We ran r2SCAN+rVV10 on GaHf₂N₅Zn₂ (R3m) and found that its density is 8.80 g/cm³, its ΔE vs. competing phases is 7 meV/atom and its cohesive energy per atom is 5.49 eV/atom. We ran r2SCAN+D4 on F₄H₅P (Cm) and found that its volume is 10.2 A^3/atom. We ran r2SCAN+U+rVV10 on Rh2O3(II)-type Fe₂O₃ and found that its ΔH_f is -1.66 eV/atom. In the lab, Fe2O3 (R-3c) shows a formation enthalpy of -824.2 kJ/mol. We ran DFT-r2SCAN on InNOZn (Pmn2₁) and found that its density is 6.33 g/cm³, its ΔE vs. competing phases is 51 meV/atom and its cohesive energy per atom is 3.69 eV/atom. When CsSbBr6 (F-43m) is calculated with DFT-r2SCAN, the volume is 40.8 A^3/atom. We ran DFT-r2SCAN on Li2NiSi (F-43m) and found that its magnetic moment is 0.00 Bohr magnetons per atom. When ILaRu (P6₃/mmc) is calculated with r2SCAN+rVV10, the density is 6.45 g/cm³, the ΔE vs. competing phases is 108 meV/atom, the cohesive energy per atom is 5.01 eV/atom and the electronic density of states at the Fermi level N(E_F) is 0.56 per eV per atom. We ran r2SCAN+rVV10 on Bi₂RbS₄Tl (R-3m) and found that its density is 6.30 g/cm³, its ΔE vs. competing phases is 0 meV/atom and its cohesive energy per atom is 3.29 eV/atom.